- Ni5Pt3 (space group P4/mmm): AM05 computed band gap 0.00 eV